With B3LYP-D4/C-PCM, we obtain for the intermediate (IM) on the aqueous-phase pathway for Zr–O bond breaking by HCl in the Zr(OH)F₂-OZr(OH)₃ cluster model of ZrO₂ (3 further explicit waters, etchant at 1 mol/L, its parts already together, a path on which the metal first binds the new group; at this point: with the bond whole and a new group other than water on the metal) a zirconium–oxygen separation along the bond to the leaving group of 2.160 Å, a Zr-Cl bond length (entering group) of 2.556 Å and a ∠(new ligand–central atom–leaving group) of 88 deg.